Task: estimate the r2SCAN + T-matrix and Boltzmann transport result for Rh_Si in Si-I (charge -1, no free-carrier scattering, 1e20 defects/cm³) (remark: this method missed its lab check on dopants that give free carriers; rough, as its electronic state depends on the k-points; its structure depends on the supercell's size).
Answer: mode-averaged phonon-defect scattering rate at 1 THz with only the interatomic force constants (IFCs) perturbed 2.6 ns⁻¹, mode-averaged phonon-defect scattering rate at 1.5 THz with only the interatomic force constants (IFCs) perturbed 27 ns⁻¹, mode-averaged phonon-defect scattering rate at 2 THz with only the interatomic force constants (IFCs) perturbed 330 ns⁻¹, mode-averaged phonon-defect scattering rate at 3 THz with only the interatomic force constants (IFCs) perturbed 120 ns⁻¹, mode-averaged phonon-defect scattering rate at 4 THz with only the interatomic force constants (IFCs) perturbed 100 ns⁻¹ and mode-averaged phonon-defect scattering rate at 6 THz with only the interatomic force constants (IFCs) perturbed 87 ns⁻¹